Simulation summary

r2SCAN predicts that MgCdNp2O8 (Cmmm) has a hole effective mass along a of 37 mₑ, a m_h* (∥ b) of 37 mₑ and a hole effective mass along the c axis of 45 mₑ. r2SCAN gives intermetallic MgRh6Ir (Fm-3m) an elastic constant C11 of 388 GPa, an elastic constant C12 of 190 GPa and an elastic constant C44 of 184 GPa.